Computed values

Y5RuIn4 (P4/mmm); r²SCAN; net magnetic moment μ: 0.00 μB per atom